DFT results

Within HSE06, Hf on In's site next to a vacancy of Ga in InGaZnO4 in P2/m (with its cations ordered, on the In site with 6 O neighbours at a mean 2.19 Å, net spin 3 μB at charge +3 and 2 μB at charge +2) (remark: the same atoms are lower as another defect; the spin is unsure; such values missed their lab check) is found to have a relaxation energy in charge state +3, from the equilibrium geometry of charge state +2 of 0.86 eV, a mean number of phonons emitted (Huang–Rhys factor) on relaxing in charge state +3 from the charge +2 geometry of 31, a ħω_eff, charge state q = +3, along the +3/+2 configuration coordinate of 22 meV, a relaxation energy in charge state +2, from the equilibrium geometry of charge state +3 of 1.18 eV, a mean number of phonons emitted (Huang–Rhys factor) on relaxing in charge state +2 from the charge +3 geometry of 35 and a ħω_eff, charge state q = +2, along the +3/+2 configuration coordinate of 29 meV.
Within HSE06, C on O's site in hexagonal La2O3 in P-3m1 (net spin 0 μB at charge +4 and 1 μB at charge +3, in a metastable form at charge +3) (remark: it has rearranged away from the named sites; one charge is never the lowest (negative U); an unsure charge correction; such values missed their lab check) is found to have a relaxation energy in charge state +4, from the equilibrium geometry of charge state +3 of 1.54 eV, a mean number of phonons emitted (Huang–Rhys factor) on relaxing in charge state +4 from the charge +3 geometry of 50, a ħω_eff, charge state q = +4, along the +4/+3 configuration coordinate of 27 meV, a relaxation energy in charge state +3, from the equilibrium geometry of charge state +4 of 1.21 eV, a mean number of phonons emitted (Huang–Rhys factor) on relaxing in charge state +3 from the charge +4 geometry of 37 and a ħω_eff, charge state q = +3, along the +4/+3 configuration coordinate of 28 meV.
Tin on the zinc site in B4 ZnO (total spin moment of 0 μB in the +2 charge state and 1 μB in the +1 charge state) was studied in DD-r²SCAN (remark: such values missed their lab check), where its relaxation energy in charge state +2, from the equilibrium geometry of charge state +1 equals 0.59 eV, its mean number of phonons emitted (Huang–Rhys factor) on relaxing in charge state +2 from the charge +1 geometry equals 11, its ħω_eff, charge state q = +2, along the +2/+1 configuration coordinate equals 49 meV, its ħω_eff, charge state q = +1, along the +2/+1 configuration coordinate equals 31 meV and its PL FWHM (0 K, hole capture, initial charge +1) equals 0.48 eV.
The complex formed by carbon on the oxygen site and potassium in an interstitial position in alpha-quartz SiO2 (net magnetization 1 μB (q = +2), 2 μB (q = +1), metastable geometry for q = +1) was studied in HISS (remark: it has rearranged away from the named sites; a lower electronic state was found; such values missed their lab check), where its relaxation energy in charge state +2, from the equilibrium geometry of charge state +1 equals 2.46 eV and its relaxation energy in charge state +1, from the equilibrium geometry of charge state +2 equals 5.09 eV.